Computed values

| compound | symmetry | system | theory | result | measured |
|---|---|---|---|---|---|
| TiO2-II | Pbcn | As substituting for Ti, 1 in 8 | DFT-r2SCAN | a-axis length 4.518 Å; unit-cell parameter b 5.483 Å; lattice parameter c 4.899 Å; average bond length at the dopant site (6 nearest neighbors) 1.890 Å; relative change in volume per atom -1.045 % | - |
| trigonal Ba3Hf2InO9 | P-3m1, no. 164 | Sr_Ba center (site 1 of 2), substitution level 1/6 | DFT-r2SCAN | a-axis length 5.912 Å; lattice parameter c 7.276 Å; average bond length at the dopant site (12 nearest neighbors) 2.940 Å; relative change in volume per atom -1.033 % | - |
| gamma-lead tetragermanate | - | Al_Ge center (site 3 of 3), substitution level 1/8 | DFT-r2SCAN | a-axis length 7.331 Å; unit-cell parameter b 11.24 Å; lattice parameter c 4.706 Å; average bond length at the dopant site (4 nearest neighbors) 1.760 Å; relative change in volume per atom -1.806 % | - |
| cubic Cu6TaNbSe8 | F-43m, no. 216 | - | DFT-r2SCAN | a-axis length 11.33 Å | - |
| tetragonal CaScSe2 | P4/mmm, no. 123 | - | DFT-r2SCAN | a-axis length 4.014 Å; lattice parameter c 5.679 Å; ρ 4.409 g/cm3; avg. NN distance rNN 2.838 Å; shortest interatomic distance d_min 2.838 Å | - |
| rhombohedral AlIn8As9 | R3m, no. 160 | dopants on mutually distant sites | DFT-HSE06 | a-axis length 12.83 Å; lattice parameter c 21.05 Å; minimum distance between the two aluminum atoms 7.020 Å | - |
| monoclinic FeSbSe | P21/c, no. 14 | - | DFT-HSE06 | a-axis length 6.145 Å; unit-cell parameter b 6.098 Å; lattice parameter c 6.151 Å; ρ 8.081 g/cm3; avg. NN distance rNN 2.386 Å; angle between the a and c axes of the conventional cell 113.8 degrees | density = 7.65 g/cm³ (arsenopyrite type, 298 K, X-ray density) |
| tetragonal BaIr4Ge6 | I-42m, no. 121 | - | DFT-r2SCAN | a-axis length 6.752 Å; lattice parameter c 8.974 Å; ρ 10.89 g/cm3; avg. NN distance rNN 2.529 Å; shortest interatomic distance d_min 2.419 Å | - |
| tetragonal HfZrZn2 | P4/mmm, no. 123 | Na_Zr center, substitution level 1/8 | DFT-r2SCAN | a-axis length 3.300 Å; lattice parameter c 6.620 Å; average bond length at the dopant site (8 nearest neighbors) 2.898 Å; relative change in volume per atom 0.233 % | - |
| Sc3PdAg3O8 | C2/m | Cu substituting for Ag (site 2 of 2), 1 in 6 | DFT-r2SCAN | a-axis length 10.97 Å; unit-cell parameter b 6.283 Å; lattice parameter c 7.425 Å; average bond length at the dopant site (2 nearest neighbors) 1.856 Å; relative change in volume per atom -1.283 % | - |
| cubic AgInSn | F-43m, no. 216 | - | DFT-r2SCAN | a-axis length 6.664 Å; ρ 7.662 g/cm3; avg. NN distance rNN 2.886 Å; shortest interatomic distance d_min 2.886 Å | - |
| orthorhombic Y2Cu3InGa4 | C222, no. 21 | Sn_Ga center (site 1 of 3), substitution level 1/12 | DFT-r2SCAN | a-axis length 5.807 Å; unit-cell parameter b 5.822 Å; lattice parameter c 10.74 Å; average bond length at the dopant site (4 nearest neighbors) 2.565 Å; relative change in volume per atom 1.464 % | - |